Computed values

Calculations on oxygen vacancy with 2 incorporated hydrogen atoms near the interface of amorphous SiO2 on amorphous InGaZnO4 (in the amorphous InGaZnO4, 2.2 Å away from interface 1) with HSE06 (remark: one site in one model; a lower structure may be missing; the passivant doesn't stay bonded at the defect; includes a wider rearrangement of the stack; an unsure charge correction; not checked against measurements) yield a ΔE_pass relative to H2 molecules, E_F at mid-gap of a-InGaZnO4 (negative = exothermic) of -4.25 eV.